DFT results

Co2PtNi2 (space group R3m) | SevenNet-l3i5 (machine-learned potential) | formation energy: 0.04 eV atom⁻¹
InGaAlSb₃ (space group P3m1, no. 156), +3.6% [11-20] uniaxial strain | PBEsol (remark: without LO-TO splitting) | ω_max(Γ): 308 cm⁻¹